[r2SCAN+rVV10//rev-vdW-DF2] the reaction IrI2* → IrI* + I* on Si-terminated IrSi(011) (axes b < a < c) (remark: the same calculation in rev-vdW-DF2 missed its lab check): activation barrier from the adsorbed reactant = 0.29 eV
[RPBE//rev-vdW-DF2] bond scission in CCHCHCHC* to give CHCHCHC* and C* on the C49-TiSi2(021) slab terminated by Si atoms (bulk cell with a < c < b): activation barrier from the adsorbed reactant = 1.01 eV
[rev-vdW-DF2] reaction AlH(acac)* → Al(acac)* + H* on Al/Sc-terminated Al3Sc(111), acac: acetylacetonate (remark: this method missed its lab check): activation barrier from the adsorbed reactant = 0.36 eV
[r2SCAN+rVV10//rev-vdW-DF2] formation of cyclo[CH2CH2CH2CH2CH]* and H* from cyclo[CH2CH2CH2CH2CH2]* on the Co(0001) facet (remark: the same calculation in rev-vdW-DF2 missed its lab check): activation barrier from the adsorbed reactant = 0.91 eV, energy of the transition state relative to the gas-phase reactant = 0.30 eV
[r2SCAN+rVV10//rev-vdW-DF2] the reaction CH3C(CH2)CH2* → CH3C(CH)CH2* + H* on Al/Ni-terminated NiAl(110) (remark: the same calculation in rev-vdW-DF2 missed its lab check): activation barrier from the adsorbed reactant = 0.61 eV
[RPBE//rev-vdW-DF2] CNH(ads) → CN(ads) + H(ads) on Al-terminated Al3Ta(110): activation barrier from the adsorbed reactant = 1.08 eV
[optB88-vdW//rev-vdW-DF2] splitting of surface-bound NH3 into surface-bound NH2 and one hydrogen adatom on the nickel/silicon-terminated (010) face of NiSi (b the shortest axis, c the longest) (remark: the same calculation in rev-vdW-DF2 missed its lab check): activation barrier from the adsorbed reactant = 0.61 eV, energy of the transition state relative to the gas-phase reactant = -0.47 eV
[optB88-vdW//rev-vdW-DF2] the reaction SiBr3Cl* → SiBr3* + Cl* on Si-terminated TiSi(210) (axes b < c < a) (remark: the same calculation in rev-vdW-DF2 missed its lab check; the path may rise further; only an estimate, as no saddle converged): activation barrier from the adsorbed reactant = 0.20 eV, energy of the transition state relative to the gas-phase reactant = -0.65 eV
[r2SCAN+rVV10//rev-vdW-DF2] elementary step Al(CH3)Cl2* + * → Al(CH3)Cl* + Cl* on Rh(111) (remark: the same calculation in rev-vdW-DF2 missed its lab check; the slab's lower magnetic state isn't used): activation barrier from the adsorbed reactant = 0.06 eV, energy of the transition state relative to the gas-phase reactant = -2.38 eV
[r2SCAN+rVV10//rev-vdW-DF2] the reaction SiHCl3* → SiCl3* + H* on Si-terminated CoSi2(111) (remark: the same calculation in rev-vdW-DF2 missed its lab check): activation barrier from the adsorbed reactant = 0.54 eV, energy of the transition state relative to the gas-phase reactant = 0.14 eV
[optB88-vdW//rev-vdW-DF2] the reaction SiF2I2* → SiFI2* + F* on Ni-terminated δ-Ni2Si(100) (axes b < a < c) (remark: the same calculation in rev-vdW-DF2 missed its lab check; the path may rise further; only an estimate, as no saddle converged; further bonds break past the saddle): activation barrier from the adsorbed reactant = 0.24 eV, energy of the transition state relative to the gas-phase reactant = -1.23 eV
[optB88-vdW//rev-vdW-DF2] reaction CN* → C* + N* on Si-terminated NiSi2(111) (remark: the same calculation in rev-vdW-DF2 missed its lab check; the surface itself rearranges; a much lower path may exist): activation barrier from the adsorbed reactant = 2.78 eV
[RPBE//rev-vdW-DF2] reaction Mo(N(CH3)2)* → Mo* + N(CH3)2* on Mo/N-terminated β-Mo2N(001): activation barrier from the adsorbed reactant = 0.93 eV
[RPBE//rev-vdW-DF2] the reaction AlH(CH3)Cl* → AlHCl* + CH3* on Al-terminated Al3Ti(110) (remark: the saddle is mainly another motion than the bond's breaking): activation barrier from the adsorbed reactant = 0.58 eV, energy of the transition state relative to the gas-phase reactant = -0.55 eV
[r2SCAN+rVV10//rev-vdW-DF2] breaking of the H–O bond of surface-bound OH, giving H* and O*, on Ru(0001) predosed to 7.9 O per nm², 1.02 nm² cell (remark: the same calculation in rev-vdW-DF2 missed its lab check on clean surfaces' barriers): activation barrier from the adsorbed reactant = 1.38 eV, reverse activation barrier from the separately adsorbed products = 1.25 eV, energy of the transition state less that on the clean surface, both relative to the gas = 0.90 eV
[rev-vdW-DF2] the reaction cyclo[CH(SiH)CHCHCHCH]* → cyclo[CH(Si)CHCHCHCH]* + H* on Si-terminated NbSi2(10-12) (remark: this method missed its lab check): activation barrier from the adsorbed reactant = 0.02 eV